First-principles data

2H-TaS2 [P63/mmc] | PET-OMat-S (machine-learned potential) (remark: doubtful: it includes the strain energy of another functional's geometry) | energy relative to the Fmm2 structure: -0.48 meV/atom